{"compound": "Ni2ZrSb", "space_group": "P63/mmc", "system": "compare: mixture", "method": "RPBE against the same mixture relaxed again", "RPBE reaction energy for formation from the competing phases [meV atom⁻¹]": 23}
{"compound": "Li3 Sb2 Y1", "space_group": "P-3m1, No. 164", "method": "r2SCAN+rVV10", "calculated electronic band gap [eV]": 0.00}